DFT results

Compound & Case & Method & Remark & Result \\
\hline
interstitial hydrogen in an m-HfO$_{2}$(010) stack contacted on both sides by Mo(110) electrodes & 9.4×10¹³ defects/cm² in monoclinic HfO$_{2}$, 3.5 Å from the electrode's outermost atomic layer at interface 1 & HSE06 & one site in one model; the defect moves or rebonds away from this site; only one void was searched; not checked against measurements & formation energy at the electrode's Fermi level (against H2 molecules) 0.41 eV \\
Si-I & ($\mathrm{As_{Si}}$ + $\mathrm{S_{Si}}$) complex, charge 0, spin 1/2, about Cs symmetry, nucleus: As with 3 Si at 2.37 Å, part of the defect, 4.01 Å from the atom with the most spin & r2SCAN on HSE06 geometries & the cell is far too small for this state & quadrupole coupling eQVzz/h of ⁷⁵As -101 MHz; net spin on the atom (in its Voronoi cell) 0.007 electrons \\
transition state of the gas-phase ligand exchange Co(Me-amd)2 + Al(CH3)3 → Co(Me-amd)(CH3) + Al(Me-amd)(CH3)2 & quartet path, step 1 of 2; Me-amd: N,N'-dimethylacetamidinate & ωB97X-D3(BJ) & - & magnitude of the imaginary frequency 98 cm-1; Co-Al distance (additional bond between the two reactants) 2.62 Å; Co-Al Mayer bond order (additional bond between the two reactants) 0.16; Co-C distance (additional bond between the two reactants) 2.65 Å; Co-C Mayer bond order (additional bond between the two reactants) 0.17; total Hirshfeld charge on the first reactant's atoms 0.22 e \\
InF$_{3}$(01-12) surface & ligand transfer F* + SiCl2(CH3)2 → Cl* + SiFCl(CH3)2, which hands Cl to a top In atom (originally bonded to 6 F), surface area of 1.17 nm² per cell & r2SCAN+rVV10 & not checked against measurements & energy of the most strongly bound state found (relative to the separated reactants) -1.46 eV; reaction energy (from the most strongly bound state found to the separated products) 0.67 eV \\